Q: What does GGA-PBE give for As4Cr3Ni (space group Pmma, No. 51)?
A: The maximum local magnetic moment is 2.23 Bohr magnetons, the μ_0M_s is 0.00 T, the magnitude of the spin polarisation P at the Fermi energy is 0.0 % and the magnetic energy difference ΔE = E_other − EFM (lowest-energy other order) is -61 meV per magnetic atom.